{"formula": "reaction Co(tmeda)Cl2(g) + 2 Zn(C2H5)2(g) → Co(s) + 2 Zn(C2H5)Cl(g) + CH3N(CH3)CHCHN(CH3)CH3(g) + C2H4(g) + C2H6(g) + H2(g)", "case": "tmeda: tetramethylethylenediamine", "xc": "optB88-vdW//rev-vdW-DF2", "remark": "this method missed its lab check, putting depositions too far uphill", "ZPE-uncorrected reaction energy (electronic energies only) [eV]": -0.08, "Gibbs free energy of reaction at 200 °C and 1 bar partial pressure of each gas [eV]": -2.43, "Gibbs free energy of reaction at 300 °C and 1 bar partial pressure of each gas [eV]": -2.84, "Gibbs free energy of reaction at 400 °C and 1 bar partial pressure of each gas [eV]": -3.26}